Computed values

With r2SCAN+rVV10, we obtain for FrHg3Cl7 (C2/m) a theoretical minimum direct energy gap of 2.66 eV, a theoretical electronic band gap E$_{g}$ with SOC included of 2.57 eV and a theoretical direct band gap with SOC of 2.60 eV.
Calculations on FePaOsO6 (C2/c) with r2SCAN+U yield a magnetization of 0.10 T.